Computed values

single Ru atom adsorbed on a suspended 2H-WS2 monolayer / rev-vdW-DF2 (remark: not checked against measurements) / formation enthalpy of the neutral defect relative to hcp Ru: 4.28 eV
substitutional Te on the Se site in a freestanding pentagonal PdSe2 monolayer / r2SCAN+rVV10 (remark: a lower bound, as the guest's own compounds aren't counted; not checked against measurements) / formation enthalpy of the neutral defect in the Se-rich limit, with the Te chemical potential set by solid Te: 0.12 eV / formation enthalpy of the neutral defect in the Pd-rich limit, with the Te chemical potential set by solid Te: -0.13 eV
Zr on Mo's site beside an adatom of H in free-standing monolayer 2H-MoS2 / HSE06 hybrid DFT (remark: the same atoms are lower as another defect; a lower bound, as the guest's own compounds aren't counted; not checked against measurements) / formation energy in the neutral charge state (Mo-rich limit, μ_Zr from hcp Zr, μ_H from H2 gas): -0.12 eV / formation energy in the neutral charge state (S-rich limit, μ_Zr from hcp Zr, μ_H from H2 gas): -3.05 eV
interstitial hydrogen within the layer of free-standing single-layer 1T-ZrS2 / rev-vdW-DF2 (remark: depends on the cell's size; the same atoms are lower as another defect; not checked against measurements) / neutral defect formation energy referenced to H2 gas: 1.50 eV